At the vdW-DF-cx level, a Te-on-S substitution (6-fold site) in ikunolite (Bi<sub>4</sub>S<sub>3</sub>) (1 of 12 replaced) (remark: doubtful: it includes the strain energy of another functional's geometry) shows a substitution energy of 0.91 eV.
At the r²SCAN level, Cu substituting for Rh in RhSn [P-3m1] (1 in 18) shows a substitution energy of 0.84 eV.
According to PBEsol, an Au-on-Pt substitution (site 2 of 2) in alpha-Pt<sub>3</sub>Nb (1 of 24 replaced) has a substitution energy of 0.75 eV.
According to MACE-MPA-0 (machine-learned potential), a Cl-on-vanadium substitution (site 3 of 3) in pentavanadium octasulfide (V<sub>5</sub>S<sub>8</sub>) [C2/m, No. 12] (1 of 10 replaced) has a substitution energy of 4.58 eV.
According to PBEsol, a Cd-on-Ti substitution in eta-carbide-type Cu<sub>3</sub>Ti<sub>3</sub>O (1 of 12 replaced) has a substitution energy of 1.57 eV.
At the r²SCAN level, Cu substituting for Pt in RuPtNi2Al4 [P4/mmm] (1 in 4) shows a substitution energy of 1.75 eV.
According to HSE06, a Ru-on-Zn substitution (site 2 of 2) in 4H-zinc sulfide (1 of 16 replaced) has a substitution energy of 3.13 eV.
At the MACE-MPA-0 (machine-learned potential) level, an Au-on-Rh substitution (site 1 of 3) in scandium iridium rhodium boride (Sc<sub>2</sub>Ir<sub>3</sub>Rh<sub>3</sub>B<sub>4</sub>) [P2/m, No. 10] (1 of 6 replaced) shows a substitution energy of 1.66 eV.